DFT results

Li4TeCl2 (Fddd) by HSE06 => calculated minimum vertical gap between the valence and conduction bands 4.52 eV
CdTe (dopant: As, doping density: 10^15.8/cm³, growth: 700 °C at anion share 0.3) by HSE (33% exact exchange) defect energies in mass action => log10 of the hole concentration in cm⁻³ 15.80, log10(compensating charge concentration [cm^-3]) 12.79, supersaturation Δμ -0.938 eV